Co3Te4 (space group Fd-3m, No. 227), +1% biaxial strain in the (001) plane
functional: DFT-PBEsol
magnetic moment per atom: 0.05 Bohr magnetons per atom

Pb3HfSn2O9 (space group Cmmm)
functional: DFT-PBE
remark: doubtful
directionally averaged hole effective mass (harmonic mean): 1.852 mₑ